First-principles data

Pd4GeSi3 (space group Pm), +2.4% biaxial strain in the (001) plane by DFT-PBEsol => density of electronic states g(E) within roughly 0.2 eV on either side of the Fermi level 0.232 states/eV per atom, strain energy E$_s$ 11.32 meV atom⁻¹, direction-averaged in-plane stress σ$_{ip}$ (positive for tension) 4.951 GPa
InBSb2 (space group P-4m2) by DFT (r2SCAN) => density of electronic states g(E) within roughly 0.2 eV on either side of the Fermi level 0.073 states/eV per atom
Al$_4$Pt (space group Ccce, No. 68) by DFT-PBEsol => density of electronic states g(E) within roughly 0.2 eV on either side of the Fermi level 0.363 states/eV per atom
In$_4$Cu (space group I4/mmm, No. 139), +3% strain along the [100] axis, no transverse cell relaxation by RPBE => density of electronic states g(E) within roughly 0.2 eV on either side of the Fermi level 0.399 states/eV per atom
Nb$_2$TaN$_3$ (space group Cm, No. 8) by DFT-PBE => density of electronic states g(E) within roughly 0.2 eV on either side of the Fermi level 0.082 states/eV per atom
PtLi$_3$ (space group Fm$\bar{3}$m, No. 225) by DFT-PBE => density of electronic states g(E) within roughly 0.2 eV on either side of the Fermi level 0.306 states/eV per atom, mean Fermi velocity ⟨v$_F$⟩ 6.614 10⁵ m/s
Al$_4$CuRu (space group Cmmm, No. 65), -1.5% biaxial strain parallel to (100) by LAK => density of electronic states g(E) within roughly 0.2 eV on either side of the Fermi level 0.286 states/eV per atom
SiC (space group I$\bar{4}$m2, No. 119), -2% biaxial strain parallel to (001) by PBE+D3(BJ)-ATM => density of electronic states g(E) within roughly 0.2 eV on either side of the Fermi level 0.172 states/eV per atom, direction-averaged in-plane stress σ$_{ip}$ (positive for tension) -5.814 GPa
B1 ZnSe by DFT (LDA) => density of electronic states g(E) within roughly 0.2 eV on either side of the Fermi level 0.299 states/eV per atom, mean Fermi velocity ⟨v$_F$⟩ 5.376 10⁵ m/s, E − E$_{ZB}$ 256.8 meV atom⁻¹
MgTa$_3$ (space group Pm$\bar{3}$n, No. 223) by DFT-PBE => density of electronic states g(E) within roughly 0.2 eV on either side of the Fermi level 1.371 states/eV per atom
Zr$_2$HfLi (space group Pmm2, No. 25) by DFT (LDA) => density of electronic states g(E) within roughly 0.2 eV on either side of the Fermi level 1.221 states/eV per atom
RuGa$_2$ (space group P4/mmm, No. 123) by WC => density of electronic states g(E) within roughly 0.2 eV on either side of the Fermi level 0.358 states/eV per atom, mean Fermi velocity ⟨v$_F$⟩ 8.584 10⁵ m/s